Simulation summary

When a (10-11) film of Fe4Ni (about 8 Å thick ({733} on the underlying cubic axes)) is calculated with DFT-r2SCAN, the density of states N(E) averaged over approximately EF ± 0.2 eV is 0.793 states/eV per atom, the spin polarization near the Fermi level is -61.26 % and the largest local magnetic moment (spin contribution) is 3.107 Bohr magnetons.
We ran DFT-PBEsol on Au2PdPt3Zn2 (space group I4mm) and found that its V/N is 15 Å^3/atom.
We ran DFT-HSE06 on a (100) film of TaRu2Ge (about 8 Å thick (on the ordered crystal's own axes), with Cu for the outermost Ru) and found that its calculated band-gap energy is 0.0 eV.
We ran DFT-r2SCAN on IrRh2Zn(100) (space group I-4m2) (3.8 Å film) and found that its density of states N(E) averaged over approximately EF ± 0.2 eV is 1.066 states/eV per atom.
When an In atom occupying a Cd lattice site (site 2 of 3) in ordered Zn0.5Cd0.5Te (space group P3m1) (11.1% In) is calculated with DFT-PBEsol (remark: doubtful), the M_tot per cell is 0.376 Bohr magnetons and the largest local magnetic moment (spin contribution) is 0.077 Bohr magnetons.
We ran DFT-HSE06 on Ag2MgSe2SnTe2 (space group Fmm2) and found that its avg. distance from Se to its 4 NNs is 2.635 Å.
We ran r2SCAN+SOC on the (100) surface of Ti2PdSi2 (space group P4/mbm) (12.4 Å film) and found that its density of states N(E) averaged over approximately EF ± 0.2 eV is 0.651 states/eV per atom.
We ran DFT-r2SCAN on Ga2PZr6 (space group P-62m) and found that its enthalpy of formation is -0.8 eV/atom.
We ran DFT (LDA) on a sheet of ScOCl (space group Pmmn) (1 layer) and found that its ionisation energy is 8.5 eV.
We ran MACE-MPA-0 (machine-learned potential) on GaAl3AsSb3 (space group P3m1) (remark: without LO-TO splitting) and found that its ω_max(Γ) is 317 1/cm.
When AlCo2W(110) (space group P4/mmm) (9.6 Å film) is calculated with DFT-HSE06, the work function Φ is 4.7 eV.
We ran DFT-r2SCAN on a (11-20) film of C2Ta2V (about 9 Å thick (on the ordered crystal's own axes)) and found that its work function Φ is 3.6 eV.
When the (11-20) surface of Ir2CoPt (space group R3m) (5.4 Å film) is calculated with DFT-PBEsol, the ⟨dNN⟩ is 2.462 Å, the distance between the top and bottom atomic planes of the slab is 3.988 Å and the minimum interatomic distance is 2.397 Å.
We ran DFT-PBEsol on a K atom occupying a Sr lattice site (site 2 of 2) in BaCuSr2 (space group R3m) (1 in 14) and found that its density of states N(E) averaged over approximately EF ± 0.4 eV is 1.036 states/eV per atom.
When Au2BaSn(10-10) (space group R-3m) (8.2 Å film) is calculated with DFT-r2SCAN, the calculated band-gap energy is 0.0 eV.
We ran DFT-r2SCAN on AuIn2NiPd(11-20) (space group P3m1) (8.8 Å film) and found that its ⟨dNN⟩ is 2.609 Å, its distance between the top and bottom atomic planes of the slab is 7.185 Å and its minimum interatomic distance is 2.521 Å.